Computed values

Calculations on an extra Na atom in porous organosilicate dielectric (SiCOH) with 2 CH3 : 3 Si (EF = Eg/2 above the VBM) with r²SCAN (remark: not checked against measurements; the glass is a bond-switching model) yield a ground-state charge state of 1 e.